Calculated properties

Task: estimate the r2SCAN result for the H–P complex (H$_{i}$–P$_{C}$) in 4H-SiC (in its lowest form at each charge) (remark: not checked against measurements).
Answer: relaxation volume (charge 0) 14.4 Å³, slope of the formation energy with tensile biaxial strain in the (001) plane (charge 0) -352 meV/%, slope of the formation energy with tensile strain under uniaxial stress along [100] (charge 0, minimum over orientations) -143 meV/% and slope of the formation energy with tensile strain under uniaxial stress along [100] (charge 0, maximum over orientations) -140 meV/%